Calculated properties

NiCu4 (I4/mmm), (101) surface, 5.0 Å film by r²SCAN → surface energy 2.0 J/m2
(110)-oriented Pd2TiHf3 surface (P4mm), 4.6 Å thick film by PBEsol → surface energy 2.0 J/m2